Simulation summary

Cd2B (P-3m1) / SCAN+rVV10 / formation energy 0.27 eV/atom
Sr2Zn3Al5 (P-4m2) / optB88-vdW (remark: doubtful: it includes the strain energy of another functional's geometry) / formation energy -0.34 eV/atom
Ga4AsBi3 (R3m) / hybrid DFT (HSE06) / formation energy -0.10 eV/atom
Ba2ZnWS6 (Fm-3m) / SCAN (remark: doubtful: it includes the strain energy of another functional's geometry) / formation energy -1.24 eV/atom
Cu2HgGeS2Te2 (Fmm2) / LAK (remark: doubtful: it includes the strain energy of another functional's geometry) / formation energy -0.21 eV/atom
Ni4CuAgAl6 (C2/m) / PET-OMat-S (machine-learned potential) / formation energy -0.45 eV/atom
CdHg3S4 (I-42m) / DFT (PBEsol) / formation energy -0.28 eV/atom
Tl2ZrCl4IBr (Cm) / DFT (r2SCAN) / formation energy -1.62 eV/atom
BaCaPF (P4/nmm) / DFT (PBEsol) / formation energy -2.11 eV/atom
CuGa3As2Te2 (P-4m2) / DFT (PBEsol) / formation energy -0.26 eV/atom
TlVBr6 (C2/m) / DFT (PBEsol) / formation energy -0.82 eV/atom
Na2LiRhH6 (P-3m1) / r²SCAN+D3(BJ)-ATM / formation energy -0.45 eV/atom
BeZn3Se4 (P-43m) / MACE-MPA-0+D3(BJ) (machine-learned potential) / formation energy -0.70 eV/atom
AlNbO4 (aluminum niobate) (I-4m2) / SCAN / formation energy -3.10 eV/atom
Ga3AlAs2Sb2 (R3m) / DFT (LDA) (remark: doubtful: it includes the strain energy of another functional's geometry) / formation energy -0.19 eV/atom
Cd2Zn3STe4 (R3m) / r²SCAN+rVV10+SOC / formation energy -0.53 eV/atom